Computed values

| crystal | space group | system | functional | result |
|---|---|---|---|---|
| Al6 As2 P1 Sb3 | P3m1 | -1.5% biaxial strain parallel to (0001) | SCAN+rVV10 | energy relative to the unstrained structure 5.568 meV per atom; ⟨σ_∥⟩ (tension positive) -2.351 GPa |
| hafnium tantalum tungsten silicide Hf4TaW3Si4 | I-42m | -1.5% biaxial strain parallel to (001) | MACE-MPA-0 (machine-learned potential) | energy relative to the unstrained structure 10.07 meV per atom; ⟨σ_∥⟩ (tension positive) -6.332 GPa |
| Al1 In1 O6 Sn1 Sr1 | R3 | under biaxial strain of +2% in the (11-20) plane, other dimensions fixed | r2SCAN meta-GGA | energy relative to the unstrained structure 8.345 meV per atom; ⟨σ_∥⟩ (tension positive) 4.413 GPa |
| As1 In6 P4 Sb1 | Cm | +3% biaxial strain parallel to (010) | r2SCAN meta-GGA | energy relative to the unstrained structure 17.94 meV per atom; ⟨σ_∥⟩ (tension positive) 3.380 GPa |
| scheelite-type BaMoO4 | - | +0.75% biaxial strain parallel to (001) | r2SCAN meta-GGA | energy relative to the unstrained structure 0.611 meV per atom; ⟨σ_∥⟩ (tension positive) 0.772 GPa |
| intermetallic NbIrCo | P6_3/mmc | uniaxial strain ∥ [11-20]: +2.4% | PET-OMat-S (machine-learned potential) | energy relative to the unstrained structure 7.851 meV per atom; uniaxial stress (tension positive) 7.405 GPa |
| β-HgS | F-43m | +3% biaxial strain in the (001) plane, other dimensions held | r2SCAN meta-GGA | energy relative to the unstrained structure 16.55 meV per atom; ⟨σ_∥⟩ (tension positive) 3.183 GPa |
| wurtzite-stannite Cu2ZnSiS4 | - | -0.75% biaxial strain parallel to (001) | DFT (PBEsol) | energy relative to the unstrained structure 1.080 meV per atom; ⟨σ_∥⟩ (tension positive) -1.321 GPa |
| wurtzite AlP | P6_3mc | -1.6% biaxial strain parallel to (0001) | AM05 | energy relative to the unstrained structure 6.298 meV per atom; ⟨σ_∥⟩ (tension positive) -3.141 GPa |
| Zn5SSe4 | R3m | +2.4% biaxial strain in the (11-20) plane | MACE-MPA-0+D3(BJ) (machine-learned potential) | energy relative to the unstrained structure 9.628 meV per atom; ⟨σ_∥⟩ (tension positive) 2.854 GPa |
| Br1 H2 I3 Tl2 | Fmm2 | under biaxial strain of +1% in the (001) plane, other dimensions fixed | DFT-LDA | energy relative to the unstrained structure 0.661 meV per atom; ⟨σ_∥⟩ (tension positive) 0.454 GPa |
| Mg2Cd3S5 | Imm2 | +1% biaxial strain in the (100) plane | DFT-LDA | energy relative to the unstrained structure 1.344 meV per atom; ⟨σ_∥⟩ (tension positive) 0.917 GPa |